Q: What does DFT-PBEsol give for the YMg2In3 (100) surface (space group Pmmm, orthorhombic)?
A: The surface energy is 0.82 J/m2.

Task: estimate the DFT-r2SCAN result for the In2SnO5 (001) surface (space group I41/amd, tetragonal) (remark: may be polar).
Answer: surface energy 1.42 J/m2

Task: estimate the DFT-r2SCAN result for the (100) facet of Sr(NO3)2 (strontium nitrate) (space group Pa-3, cubic).
Answer: surface energy 0.28 J/m2

Q: What does r2SCAN+rVV10 give for the (113) surface of LaRhBi2 (space group P4/nmm)?
A: The surface energy is 0.90 J/m2.

Task: estimate the DFT-PBEsol result for the (103) surface of Ag2Au3Zn3 (space group P4mm).
Answer: surface energy 1.04 J/m2

Task: estimate the DFT-r2SCAN result for the ZrNbFe4 (111) surface (space group F-43m, cubic).
Answer: surface energy 2.49 J/m2

Task: estimate the DFT-r2SCAN result for the (110) surface of KCo4Sb12 (space group Im-3).
Answer: surface energy 0.78 J/m2

Task: estimate the DFT-r2SCAN result for the Ta3Ru4Cu (011) surface (space group Pmmm, orthorhombic).
Answer: surface energy 2.74 J/m2

Task: estimate the DFT-r2SCAN result for the (111) surface of SrIn5O8 (space group F-43m).
Answer: surface energy 0.72 J/m2

Task: estimate the DFT-r2SCAN result for the Y3GeO7 (110) surface (space group C2221, orthorhombic) (remark: may be polar).
Answer: surface energy 0.78 J/m2

Q: What does r2SCAN+rVV10 give for the (11-3) surface of Sr3CaTi4O12 (space group C2)?
A: The surface energy is 1.44 J/m2.

Q: What does r2SCAN+rVV10 give for the BiGa2Se4 (110) surface (space group P4/nnc, tetragonal)?
A: The surface energy is 0.41 J/m2.

Q: What does DFT-r2SCAN give for the Ca2PtO4 (110) surface (space group Pbam, orthorhombic) (remark: may be polar)?
A: The surface energy is 1.61 J/m2.

Q: What does r2SCAN+U give for the (11-23) surface of FeAlO3 (space group R-3)?
A: The surface energy is 1.61 J/m2.

Q: What does DFT-r2SCAN give for the Ba3MgIr2O9 (0001) surface (space group P63/mmc, hexagonal)?
A: The surface energy is 1.16 J/m2.

Task: estimate the DFT-r2SCAN result for the (001) facet of SrGeO3 (strontium germanate) (space group P-1, triclinic).
Answer: surface energy 0.65 J/m2

Task: estimate the DFT-r2SCAN result for the TiIr3Al2 (103) surface (space group P4/mmm, tetragonal).
Answer: surface energy 2.07 J/m2

Q: What does r2SCAN+rVV10 give for the (100) facet of Li2Ti3O7 (lithium trititanate) (space group P21/m, monoclinic)?
A: The surface energy is 0.88 J/m2.

Task: estimate the DFT-r2SCAN result for the LaCoNi4 (221) surface (space group Cmmm, orthorhombic).
Answer: surface energy 1.79 J/m2

Task: estimate the DFT-r2SCAN result for the (331) facet of InN (indium nitride) (space group F-43m, cubic).
Answer: surface energy 1.83 J/m2

Q: What does DFT-r2SCAN give for the ScZr2Ga2 (100) surface (space group P4/mbm, tetragonal)?
A: The surface energy is 1.74 J/m2.

Task: estimate the r2SCAN+rVV10 result for the AgGaTeSe (101) surface (space group I212121, orthorhombic).
Answer: surface energy 0.46 J/m2

Q: What does DFT-r2SCAN give for the (001) surface of Y3Ru2Ga9 (space group Immm)?
A: The surface energy is 1.24 J/m2.

Q: What does DFT-r2SCAN give for the (100) surface of MnV2O5 (space group Cmcm)?
A: The surface energy is 0.91 J/m2.